DFT results

1. Pd6Au5Ag [P2/m], (001) surface, 13.7 Å film: HSE06 DOS near EF (about ±0.2 eV) 0.391 states/eV per atom
2. W2NbS4Te2 [P1], neutral vacancy on the tellurium sublattice (V_Te) (site 2 of 2), 36 atoms per supercell: HSE06 DOS near EF (about ±0.4 eV) 0.276 states/eV per atom
3. Ga2BaSe4 [Cccm]: r²SCAN harmonic mean of the directional hole effective masses 0.708 m0, Hill shear modulus 16.64 GPa, Young's modulus (Voigt–Reuss–Hill average) 41.98 GPa, isotropic Poisson ratio (VRH) 0.262, longitudinal sound velocity vl (polycrystalline) 3.285 km s⁻¹, transverse wave speed cT in a polycrystalline solid 1.866 km s⁻¹
4. chalcopyrite silver indium sulfide [I-42d], aluminum substitutional on indium (Al_In), 1 out of 8: PET-OMat-S (machine-learned potential) substitutional energy -1.2 eV